Simulation summary

With r²SCAN, we obtain for Zr2TiPdN [P4/mmm] a magnitude of the Ti quadrupole coupling constant of 63.2 MHz, a Ti NQR frequency ν_NQR (highest line) of 13.5 MHz, a principal EFG component V_zz at the N site of -1.24 ×10²¹ V/m², a N-site field-gradient asymmetry parameter of 0.00, a magnitude of the N quadrupole coupling constant of 0.611 MHz and a N NQR frequency ν_NQR (highest line) of 0.458 MHz.

With r²SCAN, we obtain for W4Ir5Ga [P4/mmm] a shear modulus μ of 178 GPa, a Young's modulus (Y) of 453 GPa, a Poisson's ratio ν of 0.27, a density of 20 g cm⁻³, a B of 329 GPa and a universal elastic anisotropy index of 0.50.

With r2SCAN+rVV10, we obtain for Pa2O3Br4 [C2/m] a ΔE_hull of 35 meV/atom, a cohesive energy of 5.81 eV/atom, a density of 6.71 g cm⁻³ and a ΔE_f with SOC of -2.692 eV/atom.

Calculations on BaBe2N2 [I4/mcm] with r²SCAN yield an in-plane (ab) hole effective mass of 1.5 mₑ and a hole effective mass along c of 37 mₑ.

With r²SCAN, we obtain for C14 Ta2Ni3Si an interband imaginary permittivity ε″ at 0.5 eV of 57, an interband imaginary permittivity ε″ at 0.75 eV of 40, an interband imaginary permittivity ε″ at 1 eV of 43, an interband imaginary permittivity ε″ at 1.25 eV of 41, an interband imaginary permittivity ε″ at 1.5 eV of 36 and an interband imaginary permittivity ε″ at 2 eV of 22.

Calculations on BaCuScTe3 [Cmcm] with r2SCAN+rVV10 yield an electron effective mass m_n* (density of states) of 0.68 mₑ, an effective density of states in the conduction band at 300 K of 1.4e+19 cm⁻³, a spacing of the two lowest CBs of 0.25 eV, a hole eff. mass of 0.37 mₑ, a hole density-of-states effective mass of 0.43 mₑ and a valence-band effective DOS at 300 K of 7e+18 cm⁻³.

Calculations on Rb4Hf3S14 [C2/c] with HSE yield a calculated E_g (direct) of 2.87 eV, a calculated E_gap with SO coupling of 2.85 eV and a calculated E_g^dir (with SOC) of 2.87 eV.

Calculations on ScC (scandium monocarbide) [Pnma] with r²SCAN yield an average Bader charge of Sc of 1.64 e and an average Bader charge of C of -1.64 e.